Calculated properties

Q: What does r2SCAN give for interstitial F at the core of the 30° Shockley partial dislocation with Al core atoms in aluminum monophosphide (AlP) (#216) (Burgers vector 1/6⟨112⟩, line along ⟨110⟩, glide plane (111), core structure: glide set, with its core atoms paired along the line, one defect per 15.5 Å of line)?
A: The F nearest-neighbour distance at the dislocation core (q = -1) is 1.93 angstrom, the Löwdin charge on F at the dislocation core in charge state -1 is -0.49 e, the distance r from the core center, most stable site, charge state -1 is 5.2 angstrom and the excess Voronoi volume of its most stable site in the clean dislocation core, for charge state -1 is 2.8 %.

Q: What does r2SCAN give for interstitial F at the I2 stacking fault on (0001) in Zr (P63/mmc)?
A: The nearest-neighbour distance of F at the lowest-energy site in the fault is 2.369 angstrom, the nearest-neighbor distance of F far from the fault is 2.358 angstrom and the defect relaxation volume away from the fault, in the bulk-like region is 6.0 Å3.